Calculations on Al2InScCu4S4Se4 (C2) with DFT-r2SCAN yield a hole mass (harmonic mean over directions) of 0.912 m_e and an energy of mixing from Cu2InAlS2Se2 and Cu2ScAlS2Se2 in the C2 structure of 0.324 meV/atom.
With DFT (LDA), we obtain for an atomically thin sheet of As2O3 (C2) (layer count 3) a hole mass (harmonic mean over directions) of 1.032 m_e.
Calculations on a lead-for-tungsten substitution in orthorhombic WP2 (1 in every 12 substituted) with DFT (LDA) yield a density of states within about 0.4 eV of the Fermi level of 0.280 states/eV per atom.
With DFT-PBEsol, we obtain for a (0001)-oriented Mo3V4 surface (R-3m) (film thickness 6.2 Å) a surface energy of 3.40 J/m2.
With DFT-r2SCAN, we obtain for a platinum-for-gold substitution in AlAuY (Pnma) (1 in every 8 substituted) a substitution energy of -1.04 eV.
Calculations on a scandium-for-cadmium substitution in chalcopyrite SnCdP2 (I-42d) (1 in every 8 substituted) with DFT-r2SCAN yield a substitution energy of -0.95 eV.
With DFT-r2SCAN, we obtain for a manganese-for-magnesium substitution in orthorhombic MgSiN2 (1 in every 8 substituted) a calculated widest gap near the Fermi level of 3.194 eV and a calculated gap between filled and empty levels of 3.194 eV. Experiment gives undoped MgSiN2 (Pna21) a band gap of 5.6 eV (X-ray emission and absorption).
With r²SCAN+rVV10, we obtain for a neutral native platinum interstitial in PbPtAsO6 (P312) (27-atom supercell, referenced to the pure elements) a formation energy of 2.54 eV.
Calculations on Pb2SrTe3 (Immm) with PET-MAD-S 1.6 (machine-learned potential) yield a volume of 35.8 Å³/atom.
With DFT-PBEsol, we obtain for a (001)-oriented TiNiSi-type CoMnGe surface (film thickness 14.0 Å) a density of states within about 0.2 eV of the Fermi level of 0.642 states/eV per atom, a spin polarisation near the Fermi level of -27.89 % and a largest spin moment on one atom of 3.200 μB.
With PBEsol+D3(BJ), we obtain for a neutral thallium vacancy in TlHg2La (Fm-3m) (32-atom supercell, referenced to the pure elements) (remark: doubtful: it includes the strain energy of another functional's geometry) a formation energy of 1.57 eV.
With DFT-PBEsol, we obtain for Rb3Lu2ScPo6 (C2/m) (remark: doubtful: it relaxed to a cell whose proportions differ from the given one's by over 8%) a calculated band gap of 0.77 eV.